According to DFT-PBEsol, Suzuki-type Li6MgCl8 has a lattice constant a of 10.21 Å, a density of 2.185 g/cm³ and a mean distance to the nearest neighbour of 2.518 Å.
According to DFT-PBEsol, Ti4AgCu3 in Amm2 (-1% biaxial strain in the (001) plane) has a lattice constant a of 3.080 Å, a lattice constant b of 6.188 Å, a lattice constant c of 12.06 Å, a density of 7.078 g/cm³, a mean distance to the nearest neighbour of 2.586 Å and a shortest distance from Ag to its first shell of neighbours of 2.647 Å.
At the DFT-PBEsol level, FeCoGa2 in P4/mmm, #123 (-1.2% uniaxial strain along [110]) shows a lattice constant a of 2.828 Å, a lattice constant c of 5.728 Å, a density of 9.214 g/cm³, a mean distance to the nearest neighbour of 2.448 Å, a shortest distance from Fe to its first shell of neighbours of 2.447 Å and a longest distance from Fe to its first shell of neighbours of 2.467 Å.
According to PBE+U, Eu3Cu3Bi4 in I-43d, #220 has a lattice constant a of 10.24 Å.